With r2SCAN, we obtain for LuCuSi (P63mc) (+3% biaxial strain in the (0001) plane) a lattice strain perpendicular to the (0001) planes of -3.510 %. Calculations on PdZrF6 (palladium zirconium fluoride) (R-3) with LDA (remark: doubtful: it includes the strain energy of another functional's geometry) yield an enthalpy of formation of -2.81 eV per atom. With OFR2, we obtain for KBaBO3 (C2/m) a calculated VBM–CBM gap of 3.69 eV. With PET-MAD-S 1.6 (machine-learned potential), we obtain for Ag7P (silver phosphide) (Fm-3m) a lowest zone-center optical phonon frequency (negative if imaginary) of 24.00 cm⁻¹. With PBEsol, we obtain for Cs2BaZn2Se4 (cesium barium zinc selenide) (C2/m) a bulk modulus of 19 GPa. With LDA, we obtain for Mo4CuPt3 intermetallic (Amm2) (remark: doubtful: it includes the strain energy of another functional's geometry) an enthalpy of formation of -0.19 eV per atom. With optB86b-vdW, we obtain for ReIr3 intermetallic (P63/mmc) (remark: doubtful) a density of states within about 0.2 eV of the Fermi energy of 0.832 states/eV per atom. Calculations on HfTiSnS6 (R3) with r2SCAN+D3(BJ) yield a harmonic mean of the directional hole effective masses of 0.767 m_0.